Relaxed structures from a DFT study of Cu substituting for Co at the coincidence interface of B20 CoSi(001) with Ta-terminated WC-type TaN(0001)

They can include metastable forms and reference structures, such as a clean host or a free molecule. Learned potentials proposed many of the starting structures, and made any amorphous part.

A slab (Co79CuN63Si80Ta84, net moment 1 μB), relaxed in r2SCAN with the first 74 atoms held:
307
Lattice="8.7644 0 0 -4.3822 17.5288 0 0 0 33.45" pbc="T T F"
N 7.292 2.448 13.733
N 1.429 2.474 13.706
N 4.379 2.505 13.719
N -0.018 4.941 13.67
N 2.913 4.954 13.697
N 5.825 4.983 13.695
N -1.473 7.415 13.727
N 1.437 7.44 13.696
N 0.001 9.927 13.716
N 5.828 0.007 13.765
N 4.38 7.473 13.751
N 2.921 9.933 13.775
N 5.842 9.959 13.778
N -1.463 12.439 13.833
N 1.44 12.474 13.785
N 0.008 15.025 13.794
N -1.473 17.503 13.765
N 4.363 17.49 13.776
N 4.381 12.469 13.867
N -2.93 14.991 13.857
N 2.909 14.967 13.851
Ta 2.89 1.722 15.095
Ta 7.297 4.138 15.067
Ta 2.886 6.648 15.109
Ta -1.422 9.074 15.103
Ta 0.023 1.628 15.238
Ta 1.437 4.118 15.25
Ta 4.364 4.226 15.189
Ta 0.008 6.552 15.202
Ta 2.894 11.606 15.223
Ta -1.439 14.159 15.224
Ta -0.01 16.723 15.237
Ta 2.881 16.682 15.194
Ta 5.803 1.726 15.277
Ta 5.821 6.644 15.283
Ta 1.441 9.048 15.258
Ta 4.381 9.159 15.267
Ta 0.008 11.543 15.253
Ta 1.414 14.095 15.29
Ta 5.857 11.592 15.386
Ta 4.412 14.145 15.418
Ta -2.922 16.674 15.365
Co 3.571 2.941 17.19
Co 7.95 3.071 17.195
Co 3.635 7.631 17.232
Co -0.873 7.708 17.216
Si 7.155 0.812 17.318
Si 2.756 5.24 17.264
Si 7.116 5.425 17.272
Si 2.671 0.666 17.35
Si 2.774 9.882 17.358
Si -1.777 9.964 17.398
Co 3.743 12.031 17.443
Co -0.918 12.128 17.419
Co -0.904 16.055 17.429
Co 3.705 16.214 17.409
Si 2.769 14.113 17.507
Si 1.381 12.011 17.594
Si -1.949 14.087 17.613
Si 1.373 16.198 17.593
Si 1.377 7.549 17.685
Si 1.378 2.992 17.815
Si 5.741 3.105 17.772
Co 0.522 5.383 17.993
Co 4.878 5.384 18.036
Si 5.742 7.591 17.963
Co 0.504 9.844 18.002
Co 4.888 0.867 18.053
Co 0.491 0.895 18.177
Co 0.541 14.1 18.211
Si -3.023 16.18 18.212
Co 4.858 9.792 18.264
Si 5.747 11.91 18.281
Co 4.791 14.097 18.467
Ta -0.011 1.605 6.521
Ta 2.911 1.606 6.519
Ta 5.832 1.606 6.52
Ta 1.45 4.12 6.5
Ta 4.372 4.12 6.501
Ta 7.293 4.12 6.5
Ta -0.01 6.638 6.503
Ta 2.912 6.638 6.505
Ta 5.832 6.639 6.506
Ta 1.452 9.15 6.526
Ta -1.471 9.15 6.527
Ta 4.373 9.15 6.531
Ta -0.01 16.633 6.549
Ta 5.833 11.65 6.559
Ta -0.009 11.65 6.553
Ta 2.914 11.65 6.557
Ta -1.471 14.141 6.567
Ta 1.452 14.141 6.565
Ta 4.373 14.141 6.571
Ta -2.932 16.632 6.553
Ta 2.912 16.632 6.551
N 1.449 2.449 7.983
N 4.372 2.449 7.983
N 7.293 2.448 7.983
N -0.011 4.961 7.968
N 2.911 4.962 7.969
N 5.832 4.962 7.97
N -1.471 7.473 7.981
N 1.451 7.473 7.98
N 4.373 7.474 7.984
N -0.009 9.979 8.008
N 2.914 9.98 8.012
N 5.833 9.98 8.014
N -1.471 12.477 8.037
N 1.453 12.477 8.035
N 4.374 12.478 8.041
N -2.932 14.971 8.042
N -0.01 14.971 8.037
N 2.914 14.971 8.04
N -1.472 17.47 8.013
N 1.451 17.47 8.013
N 4.372 17.469 8.015
Ta -0.011 1.618 9.41
Ta 2.91 1.619 9.406
Ta 5.832 1.619 9.409
Ta 1.45 4.126 9.386
Ta 4.371 4.127 9.386
Ta 7.293 4.126 9.384
Ta -0.01 6.635 9.389
Ta 2.912 6.636 9.391
Ta 5.832 6.636 9.394
Ta -1.47 9.142 9.415
Ta 1.452 9.142 9.416
Ta 4.373 9.143 9.423
Ta -0.009 11.644 9.446
Ta -2.932 16.642 9.449
Ta -0.01 16.644 9.441
Ta 2.912 16.643 9.445
Ta 2.914 11.645 9.453
Ta 5.834 11.645 9.458
Ta -1.471 14.144 9.464
Ta 1.452 14.144 9.46
Ta 4.374 14.143 9.473
N 7.291 2.449 10.849
N 1.445 2.458 10.848
N 4.374 2.459 10.848
N -0.008 4.959 10.83
N 2.909 4.96 10.833
N 5.829 4.967 10.833
N -1.474 7.462 10.847
N 1.449 7.468 10.844
N 4.375 7.471 10.854
N -0.005 9.97 10.874
N 2.915 9.971 10.885
N 5.831 9.977 10.888
N -1.473 12.474 10.918
N 1.454 12.477 10.909
N 4.378 12.478 10.93
N -2.933 14.976 10.931
N -0.009 14.978 10.913
N 2.916 14.972 10.923
N -1.475 17.475 10.885
N 1.45 17.483 10.885
N 4.374 17.475 10.892
Ta -0.015 1.62 12.31
Ta 2.909 1.627 12.287
Ta 5.83 1.63 12.315
Ta 1.448 4.129 12.283
Ta 4.371 4.137 12.278
Ta 7.288 4.126 12.259
Ta -0.012 6.624 12.279
Ta 2.912 6.63 12.274
Ta 5.829 6.634 12.3
Ta -1.472 9.127 12.297
Ta 1.456 9.131 12.315
Ta 4.377 9.137 12.333
Ta -0.007 11.636 12.345
Ta 2.91 16.648 12.345
Ta -0.01 16.66 12.341
Ta 2.917 11.637 12.357
Ta 5.835 11.64 12.387
Ta -1.467 14.144 12.375
Ta 1.453 14.145 12.37
Ta 4.375 14.142 12.411
Ta -2.934 16.648 12.371
Co 2.656 4.354 19.347
Co 7.028 4.381 19.322
Si 3.552 2.197 19.438
Si 7.913 2.228 19.435
Si 3.535 6.641 19.413
Si -0.824 6.657 19.399
Co -1.705 8.825 19.433
Co 2.614 8.781 19.384
Co 2.62 17.489 19.428
Si -0.802 11.047 19.54
Co -1.684 17.503 19.516
Si 3.518 11.029 19.579
Co 2.607 13.116 19.56
Si -0.814 15.351 19.623
Si 3.489 15.407 19.643
Co -1.706 13.164 19.661
Si 0.518 4.42 20.175
Si 4.903 4.428 20.193
Si 0.512 8.824 20.216
Si 0.512 0.045 20.337
Si 4.908 0.027 20.29
Co 1.409 2.177 20.325
Co 5.785 2.167 20.297
Co 1.406 6.557 20.284
Co 5.792 6.571 20.285
Si 4.911 8.813 20.311
Co 1.399 10.929 20.43
Si 0.518 13.18 20.378
Co 5.794 10.948 20.456
Si 4.9 13.184 20.494
Co -2.975 15.337 20.509
Co 1.39 15.305 20.48
Co 3.608 3.118 21.577
Co 7.959 3.124 21.565
Si 2.716 5.241 21.615
Si 7.095 5.252 21.615
Co -0.786 7.484 21.567
Co 3.596 7.475 21.589
Si 2.713 0.881 21.701
Si 7.079 0.883 21.69
Si -1.654 9.617 21.713
Si 2.715 9.602 21.703
Co -0.772 11.857 21.733
Co 3.562 11.854 21.725
Co -0.771 16.271 21.729
Co 3.569 16.284 21.72
Si -1.661 14.019 21.822
Si 2.704 14.01 21.8
Si 1.335 3.065 22.446
Si 1.349 7.432 22.445
Si 5.729 3.069 22.457
Co 0.473 5.297 22.486
Co 4.86 5.302 22.505
Si 5.739 7.431 22.482
Co 0.46 0.927 22.565
Co 4.856 0.93 22.566
Co 0.473 9.664 22.564
Co 4.845 9.657 22.582
Si 1.343 11.804 22.582
Si 5.731 11.8 22.591
Si -3.057 16.217 22.582
Si 1.339 16.218 22.577
Co 0.477 14.059 22.666
Co 4.842 14.052 22.666
Co 2.649 4.367 23.774
Co 7.036 4.385 23.793
Co -1.691 8.727 23.832
Co 2.656 8.725 23.825
Co 2.652 0.002 23.86
Co 7.033 0.007 23.871
Si 3.541 2.247 23.877
Si 7.919 2.251 23.88
Si -0.826 6.613 23.852
Si 3.552 6.594 23.864
Co -1.728 13.123 23.925
Co 2.643 13.124 23.922
Si -0.83 10.962 23.969
Si 3.547 10.963 23.968
Si -0.847 15.382 23.977
Si 3.539 15.386 23.978
Si 0.517 0.068 24.744
Si 4.903 0.071 24.744
Co 1.404 2.216 24.704
Co 5.79 2.217 24.714
Si 0.521 4.442 24.674
Si 4.91 4.438 24.683
Co 1.4 6.586 24.679
Si 0.53 8.77 24.712
Si 4.948 8.781 24.73
Co 5.814 6.575 24.759
Co 1.405 10.947 24.778
Co 5.795 10.937 24.779
Si 0.528 13.191 24.8
Si 4.905 13.181 24.795
Co -2.979 15.357 24.794
Co 1.412 15.351 24.79
Co 3.54 3.146 25.97
Co 7.928 3.142 25.982
Co 3.535 7.491 25.961
Co -0.828 11.89 26.076
Co 3.543 11.875 26.072
Co -0.835 16.303 26.052
Co 3.541 16.301 26.058
Si 2.639 5.266 26.22
Cu -0.871 7.472 26.173
Si 2.668 0.925 26.275
Si 7.05 0.924 26.29
Si 7.007 5.213 26.318
Si 2.662 9.631 26.283
Si -1.729 9.726 26.345
Si 2.675 14.043 26.334
Si -1.7 14.052 26.332
Co 0.461 5.338 26.807
Co 4.82 5.306 26.841
Co 0.466 9.669 26.829
Co 0.485 0.981 26.856
Co 4.86 0.975 26.86
Si 1.305 3.145 26.861
Si 5.667 3.121 26.887
Si 1.388 7.481 26.899
Co 4.854 9.671 26.89
Si 1.32 11.88 26.932
Si 5.674 11.881 26.95
Co 0.49 14.111 26.913
Co 4.87 14.111 26.909
Si -3.076 16.303 26.931
Si 1.304 16.298 26.938
Si 5.526 7.453 26.994

A slab (Co79CuN63Si80Ta84, net moment 0.9 μB), relaxed in r2SCAN with the first 74 atoms held:
307
Lattice="8.7644 0 0 -4.3822 17.5288 0 0 0 33.45" pbc="T T F"
N 7.292 2.448 13.733
N 1.429 2.474 13.706
N 4.379 2.505 13.719
N -0.018 4.941 13.67
N 2.913 4.954 13.697
N 5.825 4.983 13.695
N -1.473 7.415 13.727
N 1.437 7.44 13.696
N 0.001 9.927 13.716
N 5.828 0.007 13.765
N 4.38 7.473 13.751
N 2.921 9.933 13.775
N 5.842 9.959 13.778
N -1.463 12.439 13.833
N 1.44 12.474 13.785
N 0.008 15.025 13.794
N -1.473 17.503 13.765
N 4.363 17.49 13.776
N 4.381 12.469 13.867
N -2.93 14.991 13.857
N 2.909 14.967 13.851
Ta 2.89 1.722 15.095
Ta 7.297 4.138 15.067
Ta 2.886 6.648 15.109
Ta -1.422 9.074 15.103
Ta 0.023 1.628 15.238
Ta 1.437 4.118 15.25
Ta 4.364 4.226 15.189
Ta 0.008 6.552 15.202
Ta 2.894 11.606 15.223
Ta -1.439 14.159 15.224
Ta -0.01 16.723 15.237
Ta 2.881 16.682 15.194
Ta 5.803 1.726 15.277
Ta 5.821 6.644 15.283
Ta 1.441 9.048 15.258
Ta 4.381 9.159 15.267
Ta 0.008 11.543 15.253
Ta 1.414 14.095 15.29
Ta 5.857 11.592 15.386
Ta 4.412 14.145 15.418
Ta -2.922 16.674 15.365
Co 3.571 2.941 17.19
Co 7.95 3.071 17.195
Co 3.635 7.631 17.232
Co -0.873 7.708 17.216
Si 7.155 0.812 17.318
Si 2.756 5.24 17.264
Si 7.116 5.425 17.272
Si 2.671 0.666 17.35
Si 2.774 9.882 17.358
Si -1.777 9.964 17.398
Co 3.743 12.031 17.443
Co -0.918 12.128 17.419
Co -0.904 16.055 17.429
Co 3.705 16.214 17.409
Si 2.769 14.113 17.507
Si 1.381 12.011 17.594
Si -1.949 14.087 17.613
Si 1.373 16.198 17.593
Si 1.377 7.549 17.685
Si 1.378 2.992 17.815
Si 5.741 3.105 17.772
Co 0.522 5.383 17.993
Co 4.878 5.384 18.036
Si 5.742 7.591 17.963
Co 0.504 9.844 18.002
Co 4.888 0.867 18.053
Co 0.491 0.895 18.177
Co 0.541 14.1 18.211
Si -3.023 16.18 18.212
Co 4.858 9.792 18.264
Si 5.747 11.91 18.281
Co 4.791 14.097 18.467
Ta -0.011 1.605 6.521
Ta 2.911 1.606 6.519
Ta 5.832 1.606 6.52
Ta 1.45 4.12 6.5
Ta 4.372 4.12 6.501
Ta 7.293 4.12 6.5
Ta -0.01 6.638 6.503
Ta 2.912 6.639 6.505
Ta 5.832 6.639 6.506
Ta -1.471 9.15 6.527
Ta 1.452 9.15 6.526
Ta 4.373 9.15 6.531
Ta -0.01 16.633 6.549
Ta -0.009 11.65 6.553
Ta 2.914 11.65 6.557
Ta 5.833 11.65 6.559
Ta -1.471 14.141 6.567
Ta 1.452 14.142 6.565
Ta 4.373 14.141 6.571
Ta -2.932 16.632 6.553
Ta 2.912 16.632 6.551
N 1.449 2.449 7.983
N 4.372 2.449 7.983
N 7.293 2.448 7.983
N -0.011 4.961 7.968
N 2.911 4.962 7.969
N 5.832 4.962 7.97
N -1.471 7.473 7.981
N 1.451 7.473 7.98
N 4.373 7.474 7.984
N -0.009 9.979 8.008
N 2.914 9.98 8.012
N 5.833 9.98 8.014
N -1.471 12.477 8.037
N 1.453 12.477 8.035
N 4.374 12.478 8.041
N -2.932 14.971 8.042
N -0.01 14.971 8.037
N 2.914 14.971 8.04
N -1.472 17.47 8.013
N 1.451 17.47 8.013
N 4.372 17.469 8.015
Ta -0.011 1.618 9.41
Ta 2.91 1.619 9.406
Ta 5.832 1.619 9.409
Ta 1.45 4.126 9.386
Ta 4.371 4.127 9.386
Ta 7.293 4.126 9.384
Ta -0.01 6.635 9.389
Ta 2.912 6.636 9.391
Ta 5.832 6.636 9.394
Ta -1.47 9.142 9.415
Ta 1.452 9.142 9.416
Ta 4.373 9.143 9.423
Ta -0.009 11.644 9.446
Ta -2.932 16.642 9.449
Ta -0.01 16.644 9.441
Ta 2.912 16.643 9.445
Ta 2.914 11.645 9.453
Ta 5.834 11.645 9.458
Ta -1.471 14.144 9.464
Ta 1.452 14.144 9.46
Ta 4.374 14.143 9.473
N 7.291 2.449 10.849
N 1.445 2.458 10.848
N 4.374 2.459 10.848
N -0.008 4.959 10.83
N 2.909 4.96 10.833
N 5.829 4.967 10.833
N -1.474 7.462 10.847
N 1.449 7.468 10.844
N 4.375 7.471 10.854
N -0.005 9.97 10.874
N 2.915 9.971 10.885
N 5.831 9.977 10.888
N -1.473 12.474 10.918
N 1.454 12.477 10.909
N 4.378 12.478 10.93
N -2.933 14.976 10.931
N -0.009 14.978 10.913
N 2.916 14.972 10.923
N -1.475 17.476 10.885
N 1.45 17.483 10.885
N 4.374 17.475 10.892
Ta -0.015 1.62 12.31
Ta 2.909 1.627 12.287
Ta 5.83 1.631 12.315
Ta 1.448 4.129 12.283
Ta 4.371 4.137 12.278
Ta 7.288 4.126 12.259
Ta -0.012 6.624 12.279
Ta 2.912 6.63 12.274
Ta 5.829 6.634 12.3
Ta -1.472 9.128 12.297
Ta 1.456 9.131 12.315
Ta 4.377 9.137 12.333
Ta -0.007 11.636 12.345
Ta 2.91 16.648 12.345
Ta -0.01 16.66 12.341
Ta 2.917 11.637 12.357
Ta 5.835 11.64 12.387
Ta -1.467 14.144 12.375
Ta 1.453 14.145 12.37
Ta 4.375 14.142 12.411
Ta -2.934 16.648 12.371
Co 2.655 4.358 19.348
Co 7.029 4.379 19.322
Si 3.554 2.2 19.437
Si 7.913 2.227 19.434
Si 3.536 6.639 19.417
Si -0.827 6.656 19.399
Co -1.704 8.825 19.433
Co 2.613 8.778 19.385
Co 2.621 17.487 19.428
Si -0.799 11.049 19.538
Co -1.682 17.503 19.515
Si 3.516 11.029 19.581
Co 2.607 13.117 19.561
Si -0.812 15.351 19.622
Si 3.489 15.406 19.643
Co -1.705 13.163 19.661
Si 0.515 4.416 20.174
Si 4.903 4.428 20.194
Si 0.512 8.825 20.217
Si 0.512 0.045 20.334
Si 4.909 0.027 20.289
Co 1.412 2.179 20.321
Co 5.786 2.166 20.295
Co 1.397 6.552 20.297
Co 5.795 6.572 20.285
Si 4.908 8.811 20.31
Co 1.4 10.927 20.434
Si 0.52 13.181 20.38
Co 5.795 10.948 20.453
Si 4.899 13.184 20.494
Co -2.973 15.336 20.506
Co 1.391 15.306 20.482
Co 3.604 3.119 21.578
Co 7.963 3.119 21.566
Si 2.716 5.242 21.622
Si 7.093 5.246 21.615
Co -0.773 7.483 21.579
Co 3.586 7.477 21.589
Si 2.72 0.884 21.695
Si 7.079 0.882 21.69
Si -1.645 9.622 21.703
Si 2.712 9.601 21.712
Co -0.77 11.857 21.732
Co 3.563 11.853 21.727
Co -0.768 16.272 21.73
Co 3.567 16.282 21.72
Si -1.657 14.019 21.821
Si 2.704 14.009 21.802
Si 1.34 3.067 22.448
Si 5.729 3.066 22.452
Co 0.467 5.297 22.493
Co 4.857 5.294 22.502
Si 1.352 7.431 22.462
Si 5.732 7.421 22.462
Co 0.466 0.929 22.552
Co 4.856 0.929 22.569
Co 0.472 9.664 22.576
Co 4.854 9.662 22.586
Si 1.345 11.807 22.584
Si 5.734 11.804 22.589
Si -3.052 16.215 22.573
Si 1.342 16.219 22.581
Co 0.479 14.063 22.667
Co 4.842 14.055 22.665
Co 2.65 4.373 23.782
Co 7.041 4.369 23.788
Co -1.727 8.724 23.815
Co 2.654 8.732 23.844
Co 2.661 0.003 23.854
Co 7.034 0.01 23.877
Si 7.929 2.244 23.894
Si 3.544 2.257 23.875
Si -0.831 6.596 23.874
Si 3.548 6.599 23.871
Co -1.729 13.129 23.929
Co 2.644 13.129 23.927
Si -0.83 10.975 23.96
Si 3.543 10.967 23.968
Si -0.844 15.38 23.98
Si 3.534 15.382 23.985
Si 0.521 0.046 24.69
Si 4.903 0.074 24.747
Co 1.41 2.188 24.705
Co 5.787 2.223 24.717
Si 0.526 4.424 24.674
Si 4.912 4.434 24.681
Co 1.411 6.574 24.692
Co 5.797 6.572 24.7
Si 0.535 8.799 24.722
Si 4.921 8.795 24.728
Co 5.802 10.935 24.772
Co 1.407 10.956 24.79
Si 0.528 13.194 24.804
Si 4.905 13.18 24.792
Co -2.981 15.36 24.791
Co 1.408 15.364 24.808
Co 3.541 3.149 25.986
Co 7.944 3.131 26.007
Co -0.828 7.504 25.983
Co 3.559 7.5 25.99
Co -0.832 11.879 26.067
Co 3.55 11.88 26.068
Co -0.841 16.307 26.058
Co 3.579 16.339 26.067
Si 2.683 5.302 26.241
Si 2.679 0.926 26.252
Si 7 0.922 26.281
Si 7.056 5.277 26.256
Si -1.701 9.633 26.308
Si 2.684 9.635 26.296
Si -1.704 14.038 26.332
Si 2.674 14.05 26.341
Co 0.487 5.347 26.804
Co 4.873 5.333 26.82
Cu 0.434 1.017 26.938
Co 4.847 0.987 26.868
Si 5.688 3.143 26.887
Si 1.349 3.208 26.856
Si 1.319 7.494 26.874
Si 5.701 7.485 26.885
Co 0.493 9.698 26.869
Co 4.877 9.686 26.883
Si 1.317 11.894 26.946
Si 5.69 11.868 26.945
Co 0.486 14.115 26.916
Co 4.863 14.097 26.913
Si -3.045 16.248 26.945
Si 1.304 16.305 26.958

A slab (Co79CuN63Si80Ta84, net moment 0.9 μB), relaxed in r2SCAN with the first 74 atoms held:
307
Lattice="8.7644 0 0 -4.3822 17.5288 0 0 0 33.45" pbc="T T F"
N 7.292 2.448 13.733
N 1.429 2.474 13.706
N 4.379 2.505 13.719
N -0.018 4.941 13.67
N 2.913 4.954 13.697
N 5.825 4.983 13.695
N -1.473 7.415 13.727
N 1.437 7.44 13.696
N 0.001 9.927 13.716
N 5.828 0.007 13.765
N 4.38 7.473 13.751
N 2.921 9.933 13.775
N 5.842 9.959 13.778
N -1.463 12.439 13.833
N 1.44 12.474 13.785
N 0.008 15.025 13.794
N -1.473 17.503 13.765
N 4.363 17.49 13.776
N 4.381 12.469 13.867
N -2.93 14.991 13.857
N 2.909 14.967 13.851
Ta 2.89 1.722 15.095
Ta 7.297 4.138 15.067
Ta 2.886 6.648 15.109
Ta -1.422 9.074 15.103
Ta 0.023 1.628 15.238
Ta 1.437 4.118 15.25
Ta 4.364 4.226 15.189
Ta 0.008 6.552 15.202
Ta 2.894 11.606 15.223
Ta -1.439 14.159 15.224
Ta -0.01 16.723 15.237
Ta 2.881 16.682 15.194
Ta 5.803 1.726 15.277
Ta 5.821 6.644 15.283
Ta 1.441 9.048 15.258
Ta 4.381 9.159 15.267
Ta 0.008 11.543 15.253
Ta 1.414 14.095 15.29
Ta 5.857 11.592 15.386
Ta 4.412 14.145 15.418
Ta -2.922 16.674 15.365
Co 3.571 2.941 17.19
Co 7.95 3.071 17.195
Co 3.635 7.631 17.232
Co -0.873 7.708 17.216
Si 7.155 0.812 17.318
Si 2.756 5.24 17.264
Si 7.116 5.425 17.272
Si 2.671 0.666 17.35
Si 2.774 9.882 17.358
Si -1.777 9.964 17.398
Co 3.743 12.031 17.443
Co -0.918 12.128 17.419
Co -0.904 16.055 17.429
Co 3.705 16.214 17.409
Si 2.769 14.113 17.507
Si 1.381 12.011 17.594
Si -1.949 14.087 17.613
Si 1.373 16.198 17.593
Si 1.377 7.549 17.685
Si 1.378 2.992 17.815
Si 5.741 3.105 17.772
Co 0.522 5.383 17.993
Co 4.878 5.384 18.036
Si 5.742 7.591 17.963
Co 0.504 9.844 18.002
Co 4.888 0.867 18.053
Co 0.491 0.895 18.177
Co 0.541 14.1 18.211
Si -3.023 16.18 18.212
Co 4.858 9.792 18.264
Si 5.747 11.91 18.281
Co 4.791 14.097 18.467
Ta -0.011 1.605 6.521
Ta 2.911 1.606 6.519
Ta 5.832 1.606 6.52
Ta 1.45 4.12 6.5
Ta 4.372 4.12 6.501
Ta 7.293 4.12 6.5
Ta -0.01 6.638 6.503
Ta 2.912 6.639 6.505
Ta 5.832 6.639 6.506
Ta -1.471 9.15 6.527
Ta 1.452 9.15 6.526
Ta 4.373 9.15 6.531
Ta -0.01 16.633 6.549
Ta 5.833 11.65 6.559
Ta -0.009 11.65 6.553
Ta 2.914 11.65 6.557
Ta -1.471 14.141 6.567
Ta 1.452 14.141 6.565
Ta 4.373 14.141 6.571
Ta -2.932 16.632 6.553
Ta 2.912 16.632 6.551
N 1.449 2.449 7.983
N 4.372 2.449 7.983
N 7.293 2.448 7.983
N -0.011 4.961 7.968
N 2.911 4.962 7.969
N 5.832 4.962 7.97
N -1.471 7.473 7.981
N 1.451 7.473 7.98
N 4.373 7.474 7.984
N -0.009 9.979 8.008
N 2.914 9.98 8.012
N 5.833 9.98 8.014
N -1.471 12.477 8.037
N 1.453 12.477 8.035
N 4.374 12.478 8.041
N -2.932 14.971 8.042
N -0.01 14.971 8.037
N 2.914 14.971 8.04
N -1.472 17.47 8.013
N 1.451 17.47 8.013
N 4.372 17.469 8.015
Ta -0.011 1.618 9.41
Ta 2.91 1.619 9.406
Ta 5.832 1.619 9.409
Ta 1.45 4.126 9.386
Ta 4.371 4.127 9.386
Ta 7.293 4.126 9.384
Ta -0.01 6.635 9.389
Ta 2.912 6.636 9.391
Ta 5.832 6.636 9.394
Ta -1.47 9.142 9.415
Ta 1.452 9.142 9.416
Ta 4.373 9.143 9.423
Ta -0.009 11.644 9.446
Ta -2.932 16.642 9.449
Ta -0.01 16.644 9.441
Ta 2.912 16.643 9.445
Ta 2.914 11.645 9.453
Ta 5.834 11.645 9.458
Ta -1.471 14.144 9.464
Ta 1.452 14.144 9.46
Ta 4.374 14.143 9.473
N 7.291 2.449 10.849
N 1.445 2.458 10.848
N 4.374 2.459 10.848
N -0.008 4.959 10.83
N 2.909 4.96 10.833
N 5.829 4.967 10.833
N -1.474 7.462 10.847
N 1.449 7.468 10.844
N 4.375 7.471 10.854
N -0.005 9.97 10.874
N 2.915 9.971 10.885
N 5.831 9.977 10.888
N -1.473 12.474 10.918
N 1.454 12.477 10.909
N 4.378 12.478 10.93
N -2.933 14.976 10.931
N -0.009 14.978 10.913
N 2.916 14.972 10.923
N -1.475 17.476 10.885
N 1.45 17.483 10.885
N 4.374 17.475 10.892
Ta -0.015 1.62 12.31
Ta 2.909 1.627 12.287
Ta 5.83 1.63 12.315
Ta 1.448 4.129 12.283
Ta 4.371 4.137 12.278
Ta 7.288 4.126 12.259
Ta -0.012 6.624 12.279
Ta 2.912 6.63 12.274
Ta 5.829 6.634 12.3
Ta -1.472 9.128 12.297
Ta 1.456 9.131 12.315
Ta 4.377 9.137 12.333
Ta -0.007 11.636 12.345
Ta 2.91 16.648 12.345
Ta -0.01 16.66 12.341
Ta 2.917 11.637 12.357
Ta 5.835 11.64 12.387
Ta -1.467 14.144 12.375
Ta 1.453 14.145 12.37
Ta 4.375 14.142 12.411
Ta -2.934 16.648 12.371
Co 2.655 4.357 19.346
Co 7.028 4.379 19.32
Si 3.553 2.198 19.436
Si 7.912 2.225 19.432
Si 3.535 6.641 19.415
Si -0.827 6.657 19.399
Co -1.704 8.826 19.433
Co 2.612 8.78 19.385
Co 2.621 17.486 19.427
Si -0.799 11.049 19.538
Co -1.682 17.502 19.516
Si 3.517 11.03 19.582
Co 2.608 13.118 19.563
Si -0.812 15.351 19.624
Si 3.488 15.405 19.643
Co -1.704 13.163 19.662
Si 0.515 4.417 20.172
Si 4.903 4.428 20.191
Si 0.512 8.826 20.217
Si 0.514 0.045 20.334
Si 4.91 0.025 20.289
Co 1.412 2.178 20.319
Co 5.783 2.162 20.296
Co 1.397 6.554 20.292
Co 5.794 6.572 20.284
Si 4.908 8.812 20.31
Co 1.4 10.928 20.437
Si 0.52 13.182 20.383
Co 5.794 10.949 20.454
Si 4.9 13.184 20.495
Co -2.971 15.335 20.509
Co 1.389 15.305 20.49
Co 3.607 3.117 21.577
Co 7.961 3.117 21.56
Si 2.715 5.242 21.615
Si 7.093 5.246 21.61
Co -0.774 7.483 21.578
Co 3.586 7.478 21.588
Si 2.716 0.883 21.697
Si 7.078 0.88 21.692
Si -1.646 9.621 21.703
Si 2.712 9.601 21.713
Co -0.768 11.855 21.732
Co 3.561 11.854 21.731
Co -0.758 16.273 21.735
Co 3.565 16.285 21.715
Si -1.655 14.018 21.822
Si 2.706 14.009 21.808
Si 1.336 3.066 22.441
Si 5.728 3.062 22.447
Co 0.468 5.298 22.487
Co 4.851 5.293 22.499
Si 1.351 7.43 22.461
Si 5.731 7.42 22.461
Co 0.469 0.926 22.555
Co 4.849 0.923 22.576
Co 0.473 9.665 22.577
Co 4.853 9.661 22.587
Si 1.347 11.811 22.591
Si 5.733 11.803 22.59
Si -3.054 16.219 22.575
Si 1.347 16.216 22.605
Co 0.486 14.064 22.669
Co 4.845 14.055 22.665
Co 2.653 4.366 23.772
Co 7.037 4.369 23.778
Co -1.728 8.722 23.815
Co 2.652 8.729 23.844
Co 7.063 0.016 23.872
Si 3.542 2.246 23.879
Si 7.928 2.243 23.879
Si -0.832 6.595 23.869
Si 3.548 6.599 23.871
Co -1.729 13.124 23.927
Co 2.648 13.133 23.941
Co -1.722 17.524 23.851
Si -0.832 10.971 23.959
Si 3.54 10.966 23.969
Si -0.839 15.372 23.978
Si 3.543 15.402 23.971
Si 0.511 0.046 24.737
Co 1.408 2.209 24.695
Co 5.795 2.206 24.706
Si 0.53 4.433 24.667
Si 4.912 4.432 24.674
Co 1.412 6.568 24.694
Co 5.796 6.57 24.697
Si 0.534 8.792 24.723
Si 4.918 8.791 24.728
Si 4.933 0.051 24.754
Co 5.798 10.932 24.773
Co 1.406 10.95 24.793
Si 0.526 13.194 24.812
Si 4.903 13.189 24.799
Co -2.993 15.377 24.784
Co 1.431 15.357 24.863
Co 3.546 3.143 25.975
Co 7.933 3.162 25.978
Co -0.829 7.495 25.983
Co 3.556 7.493 25.989
Co -0.856 16.3 26.033
Co -0.839 11.868 26.063
Co 3.551 11.864 26.074
Si 2.675 5.278 26.245
Si 2.654 0.93 26.277
Si 7.036 1.005 26.299
Si 7.056 5.282 26.256
Si -1.705 9.623 26.3
Si 2.68 9.626 26.307
Si -1.734 14.029 26.301
Cu 3.505 16.255 26.263
Si 2.631 13.96 26.405
Co 0.457 0.962 26.821
Co 0.491 5.328 26.813
Co 4.868 5.331 26.814
Co 4.855 0.969 26.866
Si 1.312 3.134 26.851
Si 5.681 3.152 26.872
Si 1.317 7.479 26.878
Si 5.697 7.48 26.886
Co 0.485 9.68 26.873
Co 4.876 9.678 26.884
Si 5.69 11.867 26.941
Co 0.439 14.084 26.942
Co 4.852 14.104 26.908
Si 1.294 11.857 26.964
Si -3.001 16.3 26.961
Si 1.137 16.266 27.053
